Calculated properties

formula; space group; case; functional; density of states within about 0.4 eV of the Fermi energy [states/eV per atom]
orthorhombic CoPt2NiAl4; Amm2; under +1.5% of biaxial strain in the (001) plane (on the ordered crystal's own axes); AM05; 0.489